| Formula | Space group | Case | Theory | Remark | Result |
|---|---|---|---|---|---|
| zinc-blende InAs | F-43m | Pt substituting for In, 1 in 16 | r2SCAN+D3(BJ) | doubtful: the moment doesn't fit the electron count, so bands are partly filled on this k-mesh | net spin magnetic moment per cell 1.824 μ_B; largest on-site spin moment 0.482 μ_B |
| trigonal Sr3P2 | #164 | neutral Sr vacancy (VSr) (12-fold site), calculated in a cell of 30 atoms | DFT-PBEsol | doubtful: the moment doesn't fit the electron count, so bands are partly filled on this k-mesh | net spin magnetic moment per cell 1.219 μ_B; largest on-site spin moment 0.083 μ_B |
| monoclinic CsAlTe2 | #5 | As incorporated on the Te sublattice (AsTe) (4-fold site), on 1 of 16 sublattice sites | DFT-PBEsol | - | net spin magnetic moment per cell 1 μ_B; largest on-site spin moment 0.354 μ_B |
| MnRh5Se8 | I-4m2 | Ir substituting for Rh (4-fold site), 1 in 10 | DFT-HSE06 | doubtful | net spin magnetic moment per cell 4 μ_B; largest on-site spin moment 4.164 μ_B |
| orthorhombic Sr2CaO3 | #70 | Na incorporated on the Ca sublattice (NaCa), on 1 of 4 sublattice sites | DFT-PBEsol | doubtful: the moment doesn't fit the electron count, so bands are partly filled on this k-mesh | net spin magnetic moment per cell 0.864 μ_B; largest on-site spin moment 0.097 μ_B |
| triclinic Sn3PO4F3 | #1 | H incorporated on the O sublattice (HO) (1-fold site), on 1 of 12 sublattice sites | SCAN+rVV10 | - | net spin magnetic moment per cell 1 μ_B; largest on-site spin moment 0.144 μ_B |
| tetragonal Mg2CoH5 | - | neutral H vacancy (VH) (site 2 of 2), calculated in a cell of 32 atoms | DFT-PBEsol | doubtful: the moment doesn't fit the electron count, so bands are partly filled on this k-mesh | net spin magnetic moment per cell 0.821 μ_B; largest on-site spin moment 0.279 μ_B |
| andalusite (Al2SiO5) | - | Pb incorporated on the Al sublattice (PbAl) (5-fold site), on 1 of 8 sublattice sites | mBEEF | - | net spin magnetic moment per cell 0.998 μ_B; largest on-site spin moment 0.334 μ_B |
| tetragonal CdFe2O4 | #141 | neutral Cd vacancy (VCd), calculated in a cell of 28 atoms | BLYP | - | net spin magnetic moment per cell 0.004 μ_B; largest on-site spin moment 3.553 μ_B |
| AgCd2InS4 | I-42m | Pb substituting for In, 1 in 5 | r2SCAN+rVV10 | doubtful: the moment doesn't fit the electron count, so bands are partly filled on this k-mesh | net spin magnetic moment per cell 0.753 μ_B; largest on-site spin moment 0.119 μ_B |
| rhombohedral Cd2HgZn2Se5 | #160 | Sb incorporated on the Se sublattice (SbSe) (next to 3 Cd and 1 Zn), on 1 of 20 sublattice sites | DFT-r2SCAN | doubtful: the moment doesn't fit the electron count, so bands are partly filled on this k-mesh | net spin magnetic moment per cell 0.778 μ_B; largest on-site spin moment 0.206 μ_B |
| orthorhombic KMgTlSiTe4 | #23 | Ag incorporated on the Mg sublattice (AgMg), on 1 of 4 sublattice sites | AM05 | doubtful: the moment doesn't fit the electron count, so bands are partly filled on this k-mesh | net spin magnetic moment per cell 0.515 μ_B; largest on-site spin moment 0.050 μ_B |
| triclinic Ag2AlAsS4 | #1 | Sn incorporated on the As sublattice (SnAs), on 1 of 4 sublattice sites | DSH | - | net spin magnetic moment per cell 1 μ_B; largest on-site spin moment 0.235 μ_B |
| tetragonal Ga2S2Te | #109 | Fe incorporated on the Ga sublattice (FeGa), on 1 of 16 sublattice sites | DFT (LDA) | - | net spin magnetic moment per cell 5 μ_B; largest on-site spin moment 3.645 μ_B |
| Li6NCl3 | P-3m1 | neutral Li vacancy (next to 3 Li and 3 N), 40-atom cell | DFT-PBEsol | - | net spin magnetic moment per cell 1 μ_B; largest on-site spin moment 0.280 μ_B |
| VSe2H | - | neutral vanadium vacancy (Vac_V) in a sheet, calculated in a cell of 48 atoms | DFT (LDA) | doubtful | net spin magnetic moment per cell 0.004 μ_B; largest on-site spin moment 0.001 μ_B |
| tetragonal MgV2O4 | #141 | Co incorporated on the vanadium sublattice (Co_V), on 1 of 8 sublattice sites | HISS | - | net spin magnetic moment per cell 0.000 μ_B; largest on-site spin moment 2.692 μ_B |
| ScAlO3 perovskite | #62 | Br incorporated on the O sublattice (BrO) (site 1 of 2), on 1 of 24 sublattice sites | DFT-HSE06 | - | net spin magnetic moment per cell 1 μ_B |
| Pt3In7 | Im-3m | Mn substituting for Pt, 1 in 12 | DFT-PBEsol | doubtful | net spin magnetic moment per cell 2.86 μ_B |
| monoclinic Hf2Zr2TiS10 | #8 | neutral S vacancy (VS) (site 10 of 10), calculated in a cell of 30 atoms | r2SCAN+D3(BJ) | - | net spin magnetic moment per cell 2 μ_B; largest on-site spin moment 0.600 μ_B |
| rhombohedral BaMnS2O8 | #148 | neutral H in an interstitial position (H_i), calculated in a cell of 36 atoms | DFT-PBEsol | - | net spin magnetic moment per cell 14 μ_B; largest on-site spin moment 4.125 μ_B |
| cubic ZnTe | #216 | Pd incorporated on the Zn sublattice (PdZn), on 1 of 16 sublattice sites | DFT-PBEsol | doubtful: the moment doesn't fit the electron count, so bands are partly filled on this k-mesh | net spin magnetic moment per cell 0.889 μ_B; largest on-site spin moment 0.269 μ_B |
| stishovite (SiO2) | #136 | As incorporated on the Si sublattice (AsSi), on 1 of 8 sublattice sites | MS-PBEl | doubtful | net spin magnetic moment per cell 0.499 μ_B; largest on-site spin moment 0.158 μ_B |
| cubic TaCo2 | #227 | Hf incorporated on the Ta sublattice (HfTa), on 1 of 8 sublattice sites | DFT-r2SCAN | doubtful | net spin magnetic moment per cell 23.75 μ_B |
| trigonal CdZn3S2Te2 | #156 | As incorporated on the Te sublattice (AsTe) (site 1 of 2), on 1 of 8 sublattice sites | DFT-r2SCAN | doubtful: the moment doesn't fit the electron count, so bands are partly filled on this k-mesh | net spin magnetic moment per cell 0.556 μ_B; largest on-site spin moment 0.094 μ_B |
| cubic In2O3 | - | Co incorporated on the In sublattice (CoIn) (site 1 of 2), on 1 of 16 sublattice sites | DFT-r2SCAN | - | net spin magnetic moment per cell 4 μ_B; largest on-site spin moment 3.074 μ_B |
| Ti4AlN3 MAX phase | - | Cr incorporated on the Al sublattice (CrAl), dopant: Cr, 25% | optPBE-vdW | doubtful: the moment doesn't fit the electron count, so bands are partly filled on this k-mesh | net spin magnetic moment per cell 2.847 μ_B; largest on-site spin moment 2.512 μ_B |
| 3R delafossite YCuO2 | - | Nb incorporated on the Cu sublattice (NbCu), dopant: Nb, 14.3% | DFT-PBEsol | - | net spin magnetic moment per cell 2 μ_B |
| tetragonal ScSi2TaO8 | #82 | Hf incorporated on the Sc sublattice (HfSc), on 1 of 4 sublattice sites | DFT-r2SCAN | - | net spin magnetic moment per cell 1 μ_B; largest on-site spin moment 0.139 μ_B |
| orthorhombic RaSr3S4 | #65 | neutral Ra vacancy (VRa), calculated in a cell of 32 atoms | r2SCAN+D4 | - | net spin magnetic moment per cell 1.973 μ_B; largest on-site spin moment 0.252 μ_B |
| trigonal MnS2O6F2 | #147 | neutral S vacancy (VS), calculated in a cell of 33 atoms | optPBE-vdW | doubtful | net spin magnetic moment per cell 8.999 μ_B; largest on-site spin moment 3.143 μ_B |
| BiSb2GaSe6 | - | Cd incorporated on the Ga sublattice (CdGa) in a sheet, on 1 of 4 sublattice sites | SOGGA | doubtful | net spin magnetic moment per cell 0.355 μ_B; largest on-site spin moment 0.026 μ_B |